cubic GaAs, Ga-site Cd, in its lowest form at each charge / DD-r2SCAN / relaxation volume (charge state -1, electron reservoir at the VBM): 9.6 Å³ / relaxation volume of the defect with charge -1, electron chemical potential at the CBM: -8.7 Å³ / dΔE_f/dε for (001) in-plane biaxial strain (positive in tension), q = -1, ε<sub>F</sub> = 0 at the VBM: -51 meV/% / strain derivative of the defect formation energy under uniaxial tension along [110], charge state -1, Fermi level at the VBM: -25 meV/%
AlH(CH<sub>3</sub>)<sub>2</sub>* on Al/Ni-terminated NiAl(110) precovered with 5.3 CH<sub>3</sub>/nm², 0.94 nm² cell / RPBE//rev-vdW-DF2 (remark: the same calculation in rev-vdW-DF2 missed its lab check on clean surfaces) / adsorption energy (negative values indicate binding): -0.91 eV / E<sub>ads</sub> − E<sub>ads</sub>(clean surface), positive if weaker: 0.16 eV
single Fe atom adsorbed on a suspended 2H-MoSe<sub>2</sub> monolayer / r2SCAN+rVV10+SOC (remark: the same atoms are lower as another defect; such values missed their lab check) / trap level E<sub>t</sub> − E<sub>v</sub> (−/0): 1.74 eV / trap depth E<sub>c</sub> − E<sub>t</sub> (−/0): -0.28 eV / charge-state transition energy E(0/-1) on the absolute vacuum scale: -3.74 eV
Rh (Fm-3m), solute Co on the (111) surface, unreconstructed, with the B step (close-packed, with a triangular microfacet), on the vicinal (332) surface with terraces 12.3 Å wide, one Co per 8.0 Å of step / PBEsol (remark: the same calculation in r2SCAN+rVV10 missed its lab check) / step binding energy (most stable step site vs. most stable terrace site, positive if the step is favored): 0.14 eV / shift in step-edge energy per unit length for terrace-to-step transfer of cobalt: -17 meV/Å / log10 enrichment factor of the preferred step site over the preferred terrace site from dilute-limit Boltzmann statistics at 25 °C: 2.3 / log10 enrichment factor of the preferred step site over the preferred terrace site from dilute-limit Boltzmann statistics at 200 °C: 1.5 / log10 enrichment factor of the preferred step site over the preferred terrace site from dilute-limit Boltzmann statistics at 400 °C: 1.0